{"compound": "(3-aminopropyl)triethoxysilane adsorbed on bare TiN(100)", "system": "undissociated, 0.56 molecules/nm²", "method": "vdW-DF2", "shortest N-Ti bond length between adsorbate and surface [Å]": 2.37}